1. anti-CdCl2-type diyttrium carbide: r2SCAN+rVV10, for the best-conducting or the mean polarisation lowest plasmon excitation energy (polarization-averaged or polarized along the best-conducting direction) 8.51 eV